Simulation summary

Pca21-phase HfO<sub>2</sub> doped with 12.5% Al and 6.25% Si (cation-site basis) and containing 3.12% compensating O vacancies (O-site basis), stress-free, one quasi-random Hf26Al4Si2O62 cell, single domain, axis 1 the long one and 3 along the polarization as counted from fluorite; HSE06 (remark: not checked against measurements; the polar phase is strongly distorted); piezoelectric stress coefficient e<sub>33</sub>: -1.53 C/m2; piezoelectric stress coefficient e<sub>31</sub>: -1.65 C/m2; piezoelectric stress coefficient e<sub>32</sub>: -1.35 C/m2; piezoelectric stress coefficient e<sub>15</sub>: -0.61 C/m2; piezoelectric stress coefficient e<sub>24</sub>: 0.62 C/m2
indium-doped wurtzite AlN (8.33% of cation sites) with dopants only in alternate basal planes, stress-free, Al44In4N48 cell, single domain; LDA (remark: not checked against measurements); piezoelectric stress coefficient e<sub>33</sub>: 1.54 C/m2; piezoelectric stress coefficient e<sub>31</sub>: -0.65 C/m2; piezoelectric stress coefficient e<sub>15</sub>: -0.38 C/m2; e<sub>31</sub>,f: -1.12 C/m2
B-doped wurtzite GaN with B on 16.7% of cation sites, (0001) film at -2% biaxial strain, one quasi-random Ga40B8N48 cell, single domain; PBEsol (remark: not checked against measurements); piezoelectric stress coefficient e<sub>33</sub>: -0.16 C/m2; piezoelectric stress coefficient e<sub>31</sub>: -0.63 C/m2; piezoelectric stress coefficient e<sub>15</sub>: -0.37 C/m2; e<sub>31</sub>,f: -0.59 C/m2
Sc,Ta-codoped polar orthorhombic HfO<sub>2</sub> (Pca2₁) with 6.25% Sc and 6.25% Ta on the cation sites, stress-free, one quasi-random Hf28Sc2Ta2O64 cell, single domain, axis 1 the long one and 3 along the polarization as counted from fluorite; LDA (remark: not checked against measurements); piezoelectric stress coefficient e<sub>33</sub>: -1.45 C/m2; piezoelectric stress coefficient e<sub>31</sub>: -1.35 C/m2; piezoelectric stress coefficient e<sub>32</sub>: -1.37 C/m2; piezoelectric stress coefficient e<sub>15</sub>: -0.18 C/m2; piezoelectric stress coefficient e<sub>24</sub>: 0.71 C/m2
polar orthorhombic (Pca21) ZrO2, (111) film at +3% biaxial strain, single domain, axis 1 the long one and 3 along the polarization as counted from fluorite; r2SCAN+rVV10 (remark: not checked against measurements); piezoelectric stress coefficient e<sub>33</sub>: -2.03 C/m2; piezoelectric stress coefficient e<sub>31</sub>: -3.58 C/m2; piezoelectric stress coefficient e<sub>32</sub>: -2.71 C/m2; piezoelectric stress coefficient e<sub>15</sub>: -0.47 C/m2; piezoelectric stress coefficient e<sub>24</sub>: 0.86 C/m2
wurtzite Al<sub>0.67</sub>Sc<sub>0.33</sub>N with germanium substituted on 12.5% of cation sites and a compensating cation-vacancy concentration of 4.17% of cation sites, stress-free, one quasi-random Al24Sc16Ge6N48 cell, single domain; PBEsol (remark: not checked against measurements); piezoelectric stress coefficient e<sub>33</sub>: 2.41 C/m2; piezoelectric stress coefficient e<sub>31</sub>: -0.45 C/m2; piezoelectric stress coefficient e<sub>15</sub>: -0.26 C/m2; e<sub>31</sub>,f: -1.85 C/m2
wurtzite Al0.67Sc0.33N with Ca on 4.17% of the cation sites and Ti on 4.17% of the cation sites, stress-free, one quasi-random Al28Sc16Ti2Ca2N48 cell, single domain; PBEsol (remark: not checked against measurements); piezoelectric stress coefficient e<sub>33</sub>: 2.79 C/m2; piezoelectric stress coefficient e<sub>31</sub>: -0.72 C/m2; piezoelectric stress coefficient e<sub>15</sub>: -0.25 C/m2; e<sub>31</sub>,f: -2.92 C/m2
Ca-Hf co-doped wurtzite Al<sub>0.67</sub>Sc<sub>0.33</sub>N with 2.08% Ca and 2.08% Hf on the cation sites, stress-free, one quasi-random Al30Sc16HfCaN48 cell, single domain; r2SCAN+rVV10 (remark: not checked against measurements); piezoelectric stress coefficient e<sub>33</sub>: 2.59 C/m2; piezoelectric stress coefficient e<sub>31</sub>: -0.72 C/m2; piezoelectric stress coefficient e<sub>15</sub>: -0.25 C/m2; e<sub>31</sub>,f: -2.46 C/m2
HfO<sub>2</sub> (polar orthorhombic Pca2₁) doped with Mg on 3.12% of the cation sublattice and charge-balanced by vacancies on 1.56% of O sites, (111) film at -1% biaxial strain, one quasi-random Hf31MgO63 cell, single domain, axis 1 the long one and 3 along the polarization as counted from fluorite; PBEsol (remark: not checked against measurements); piezoelectric stress coefficient e<sub>33</sub>: -1.35 C/m2; piezoelectric stress coefficient e<sub>31</sub>: -1.23 C/m2; piezoelectric stress coefficient e<sub>32</sub>: -1.36 C/m2; piezoelectric stress coefficient e<sub>15</sub>: -0.18 C/m2; piezoelectric stress coefficient e<sub>24</sub>: 0.66 C/m2
HfO<sub>2</sub> (polar orthorhombic Pca2₁) doped with Y on 6.25% of the cation sublattice and charge-balanced by vacancies on 1.56% of O sites, (111) film at 0% biaxial strain, one quasi-random Hf30Y2O63 cell, single domain, axis 1 the long one and 3 along the polarization as counted from fluorite; LDA (remark: not checked against measurements); piezoelectric stress coefficient e<sub>33</sub>: -1.34 C/m2; piezoelectric stress coefficient e<sub>31</sub>: -1.00 C/m2; piezoelectric stress coefficient e<sub>32</sub>: -1.28 C/m2; piezoelectric stress coefficient e<sub>15</sub>: -0.10 C/m2; piezoelectric stress coefficient e<sub>24</sub>: 0.69 C/m2
Ca-Ti co-doped wurtzite AlN with 4.17% Ca and 4.17% Ti on the cation sites, stress-free, one quasi-random Al44Ca2Ti2N48 cell, single domain; r2SCAN (remark: not checked against measurements); piezoelectric stress coefficient e<sub>33</sub>: 1.57 C/m2; piezoelectric stress coefficient e<sub>31</sub>: -0.56 C/m2; piezoelectric stress coefficient e<sub>15</sub>: -0.29 C/m2; e<sub>31</sub>,f: -1.09 C/m2
wurtzite GaN with Ca on 4.17% of the cation sites and Zr on 4.17% of the cation sites, stress-free, one quasi-random Ga44Ca2Zr2N48 cell, single domain; LDA (remark: not checked against measurements); piezoelectric stress coefficient e<sub>33</sub>: 1.06 C/m2; piezoelectric stress coefficient e<sub>31</sub>: -0.49 C/m2; piezoelectric stress coefficient e<sub>15</sub>: -0.33 C/m2; e<sub>31</sub>,f: -0.83 C/m2